{"compound": "trigonal Ga8P3Sb5", "space_group": "P3m1", "method": "DFT-HSE06", "calculated bandgap [eV]": 0.00}